Simulation summary

added oxygen atom in amorphous Ti47N33O20, average over simulation cells by r²SCAN on a learned potential's geometries (remark: one hop may have a higher saddle; an unconverged hop may be higher; exchange with the host's own atoms wasn't searched, and may be easier; a learned potential made the glass) -> mean elementary jump distance along the easiest system-spanning path 1.1 angstrom
added boron atom in amorphous Ti37Al27C36, average over simulation cells by r²SCAN on a learned potential's geometries (remark: a learned potential made the glass) -> mean elementary jump distance along the easiest system-spanning path 1.4 angstrom
added oxygen atom in amorphous W64B20N16, average over simulation cells by r²SCAN on a learned potential's geometries (remark: an unconverged hop may be higher; a learned potential made the glass) -> mean elementary jump distance along the easiest system-spanning path 1.3 angstrom